DFT results

| crystal | space group | case | functional | remark | result | measured |
|---|---|---|---|---|---|---|
| Co1 F6 Rb2 | Fm-3m | cell parameters taken from Cs2CoF6 | r2SCAN | - | largest spin moment on one atom 3.462 μB | - |
| AcRuCoO6 | P312 | -3% biaxial strain in the (10-10) plane | r2SCAN | - | volume 12.7 Å³/atom | - |
| Nb1 O6 Rb2 Ta1 | Imm2 | - | MACE-MPA-0 (machine-learned potential) | - | formation energy -2.62 eV/atom | - |
| TiGe | P63/mmc | - | r2SCAN | without LO-TO splitting | highest zone-center phonon 326 cm-1 | - |
| fluorite-type GeO2 | - | - | r2SCAN+D3(BJ) | - | density 6.518 g/cm³; mean distance to the nearest neighbour 2.053 Å; lattice constant a 4.742 Å; mean distance from the Ge site to its 8 nearest neighbours 2.053 Å | GeO2 (α): density 6.239 g/cm³ |
| CH7Ga3O | P-1 | -2.4% biaxial strain in the (010) plane | rVV10 | - | energy relative to the unstrained cell 0.496 meV/atom; mean in-plane stress, positive in tension -0.199 GPa | - |
| Ag3 Al1 F8 | C222 | +2% [100] uniaxial strain | r2SCAN | - | density of states within about 0.4 eV of the Fermi level 0.482 states/eV per atom; energy relative to the unstrained cell 0.290 meV/atom; uniaxial stress, positive in tension 0.568 GPa | - |
| Pb3Si3N8 | P-6 | +1.6% biaxial strain in the (0001) plane | PET-MAD-S 1.6 (machine-learned potential) | - | volume 14.3 Å³/atom | - |
| S1 Se7 V4 | P3m1 | alternating spin-up and spin-down (0001) planes | rVV10 | - | density of states within about 0.4 eV of the Fermi level 0.619 states/eV per atom; largest spin moment on one atom 1.058 μB; energy relative to the ferromagnetic start 2.67 meV per V atom | - |
| N1 O2 Pb1 Ta1 | P4/mmm | - | r2SCAN | - | density 10.79 g/cm³; mean distance to the nearest neighbour 2.188 Å; lattice constant a 4.019 Å; lattice constant c 4.139 Å; mean distance from the Pb site to its 12 nearest neighbours 2.870 Å | - |
| C20H13Br2P | P-1 | - | LDA | doubtful | hole mass (harmonic mean over directions) 5.827 m_e | - |
| Cu3 Ti4 W1 | P4/mmm | - | PBEsol+SOC | - | calculated band gap 0.00 eV | - |